crystal; case; theory; remark; result
HfO2(001) (monoclinic, fluorinated, bridging F: 7.6 nm⁻²); "F atom (in F3Si; bonded to Si; one of 2 alike) of reacted SiF4 (split into F3Si (on Hf and O) and F (on Hf)), surface concentration Γ = 0.95 nm⁻²"; r2SCAN+rVV10; "one of several forms of this termination; the surface is metastable, as it has a lower form; other products may be lower"; "F-Si bond distance 1.56 Å; perpendicular height above the outermost heavy atom of the adsorbate-free substrate 2.1 Å"
fluorine-passivated Si(100)-2×1 surface with a single F on every dimer atom; "surface F atom (bonded to Si, and to Al of the adsorbate; 0.1 Å above the adsorbate-free surface's top heavy atom) beside reacted AlEt3 (split into C4H10AlF (with F from the slab, on F) and C2H5 (on Si)), surface concentration Γ = 0.85 nm⁻²"; r2SCAN+rVV10; other products may be lower; "F-Si bond distance 1.68 Å; F–Al(ads) bond length 2.03 Å"